Calculated properties

## TaNi6Cd [P4/mmm], on the lattice of TaNi6In
LDA results
mean density of states in a window of roughly ±0.2 eV centred on EF: 0.885 states/eV per atom

## InCu [#63]
LDA results
mean density of states in a window of roughly ±0.2 eV centred on EF: 0.349 states/eV per atom
mean Fermi speed: 10.60 10⁵ m/s

## CaRhNiPb2 [#119]
r²SCAN results
mean density of states in a window of roughly ±0.2 eV centred on EF: 0.660 states/eV per atom

## RbF2 [I4/mmm]
MS-PBEl results
mean density of states in a window of roughly ±0.2 eV centred on EF: 1.683 states/eV per atom
mean Fermi speed: 0.639 10⁵ m/s

## trigonal BaSi2, biaxially strained by +1.5% in the (0001) plane
PBEsol results
mean density of states in a window of roughly ±0.2 eV centred on EF: 0.412 states/eV per atom
mean Fermi speed: 5.786 10⁵ m/s
intraband plasma frequency ωp (isotropic average): 4.218 eV
free-carrier plasma energy in the ab plane: 4.583 eV
c-axis Drude plasma frequency: 3.372 eV
direction-averaged ρλ: 19.04 10⁻¹⁶ Ω m²

## Hf2V3Pt [#166], uniaxially strained by +1.5% along [0001]
LDA results
mean density of states in a window of roughly ±0.2 eV centred on EF: 0.824 states/eV per atom

## VMoSi2C4 [#156], under an applied pressure of 4 GPa
TASK results
mean density of states in a window of roughly ±0.2 eV centred on EF: 0.388 states/eV per atom

## LaEr2In3 [#123]
PBEsol results
mean density of states in a window of roughly ±0.2 eV centred on EF: 2.897 states/eV per atom
spin polarization near EF: -77.30 %
largest single-site spin moment (m_max): 2.457 μ_B

## NiB [Cmcm]
SCAN results
mean density of states in a window of roughly ±0.2 eV centred on EF: 0.269 states/eV per atom
mean Fermi speed: 5.085 10⁵ m/s

## Ru3CN2 [#38]
rev-vdW-DF2 results
mean density of states in a window of roughly ±0.2 eV centred on EF: 0.711 states/eV per atom

## WVN [#10]
HSE06 results
mean density of states in a window of roughly ±0.2 eV centred on EF: 0.325 states/eV per atom

## YAl2 [#191]
PBEsol+SOC results
mean density of states in a window of roughly ±0.2 eV centred on EF: 0.408 states/eV per atom

## NiCu2Sn2 [#187], +1.2% shear deformation between [1-100] and [0001]
MS-PBEl results
mean density of states in a window of roughly ±0.2 eV centred on EF: 0.251 states/eV per atom

## Ru7Ir [Fmm2]
LDA results
mean density of states in a window of roughly ±0.2 eV centred on EF: 0.744 states/eV per atom

## Heusler TiCo2Ge, lattice parameters set to TiCo2Si values
PBEsol results
mean density of states in a window of roughly ±0.2 eV centred on EF: 0.502 states/eV per atom
mean Fermi speed: 2.317 10⁵ m/s
spin polarization near EF: 4.59 %
largest single-site spin moment (m_max): 0.969 μ_B

## NaRhF6 [#148], biaxially strained by -1.6% in the (0001) plane
PBEsol results
mean density of states in a window of roughly ±0.2 eV centred on EF: 0.908 states/eV per atom
spin polarization near EF: -100 %
largest single-site spin moment (m_max): 1.032 μ_B
strain energy Es: 0.056 meV per atom
average in-plane stress (tensile positive): -0.109 GPa

## FeSnF6 [#148]
r2SCAN+rVV10 results
remark: doubtful: the run may have ended in a false, metastable or unconverged electronic or spin state
mean density of states in a window of roughly ±0.2 eV centred on EF: 0.639 states/eV per atom
spin polarization near EF: -97.80 %

## Ti2CrN [#166]
HSE06 results
mean density of states in a window of roughly ±0.2 eV centred on EF: 0.413 states/eV per atom
spin polarization near EF: -6.04 %
largest single-site spin moment (m_max): 4.173 μ_B

## Ta2PtPd [#65]
PBEsol results
mean density of states in a window of roughly ±0.2 eV centred on EF: 0.641 states/eV per atom
mean Fermi speed: 5.473 10⁵ m/s
G_VRH: 107.4 GPa
E_Hill: 281.9 GPa
Poisson's ratio (Voigt–Reuss–Hill average): 0.313
longitudinal sound velocity vl (polycrystalline): 4.760 km s⁻¹

## SnSi7 [P3m1], +3.6% biaxial strain in the (0001) plane, other dimensions held
LDA results
mean density of states in a window of roughly ±0.2 eV centred on EF: 0.092 states/eV per atom
strain energy Es: 32.69 meV per atom
average in-plane stress (tensile positive): 6.369 GPa

## SrMg2PtPb [#107]
r²SCAN results
mean density of states in a window of roughly ±0.2 eV centred on EF: 0.569 states/eV per atom

## Rh7Al [Fm-3m]
optB88-vdW results
mean density of states in a window of roughly ±0.2 eV centred on EF: 1.037 states/eV per atom

## LaNi2P2 [I4/mmm], at 6 GPa
HSE06 results
mean density of states in a window of roughly ±0.2 eV centred on EF: 0.265 states/eV per atom

## Zr4AlAsN2 [P-6m2], on the lattice of Ti4AlAsN2
r²SCAN results
mean density of states in a window of roughly ±0.2 eV centred on EF: 0.283 states/eV per atom

## La3YO [#221]
sX-LDA results
remark: doubtful
mean density of states in a window of roughly ±0.2 eV centred on EF: 0.708 states/eV per atom

## ScCu4Cd [#216], biaxially strained by -2.4% in the (110) plane
r2SCAN+SOC results
mean density of states in a window of roughly ±0.2 eV centred on EF: 0.477 states/eV per atom
strain energy Es: 12.76 meV per atom
average in-plane stress (tensile positive): -6.194 GPa

## CoSi [#62], biaxially strained by -2.4% in the (001) plane
SG4 results
mean density of states in a window of roughly ±0.2 eV centred on EF: 0.497 states/eV per atom
strain energy Es: 15.05 meV per atom
average in-plane stress (tensile positive): -9.247 GPa

## Ti3Au2NiInAl2 [#38]
optPBE-vdW results
mean density of states in a window of roughly ±0.2 eV centred on EF: 0.860 states/eV per atom

## Zn [#12]
HSE06 results
mean density of states in a window of roughly ±0.2 eV centred on EF: 0.155 states/eV per atom
mean Fermi speed: 15.08 10⁵ m/s
total energy relative to the hexagonal close-packed (A3) phase: 15.01 meV per atom

## VTaP2 [#26]
HSE06 results
mean density of states in a window of roughly ±0.2 eV centred on EF: 0.279 states/eV per atom

## Ti4Ag [I4/mmm]
rMS-RPBEl results
mean density of states in a window of roughly ±0.2 eV centred on EF: 1.236 states/eV per atom

## BaCuSnSb [#63]
LDA results
mean density of states in a window of roughly ±0.2 eV centred on EF: 0.393 states/eV per atom